| crystal | case | theory | remark | ΔE_B(In 1s, initial state) with respect to the pristine-film In average [eV] | In 1s binding energy shift in the initial-state approximation, relative to the same atom without the defect [eV] |
|---|---|---|---|---|---|
| am-InGaZnO₄ | In atom (bonded to 6 O; 3.66 Å from the defect) at an O vacancy holding one H (charge -1; as H on metal; the missing O was bonded to 1 In, 2 Ga and 1 Zn; nearest metals Ga at 1.8 Å, Ga at 2.1 Å, In at 2.3 Å, Zn at 2.4 Å and In at 3.7 Å) | r²SCAN | not checked against measurements; a learned potential made the glass; metals trap two of the electrons, and in HSE06 such forms are almost never as stable as charge +1; without the cell's charged background, about 0.2 eV higher per unit of positive charge; with the core hole its sign may differ | -0.22 | -0.11 |